Simulation summary

We ran GFN1-xTB (tight binding) on rhombohedral InP (indium phosphide) [R-3m, no. 166] and found that its elastic stiffness constant C44 is 17.86 GPa.
When orthorhombic HfZrGe2O8 [Pmmm, no. 47] (biaxial ε_∥ = +1%, (001) plane) is calculated with PBE, the effective mass of electrons is 0.24 m_0.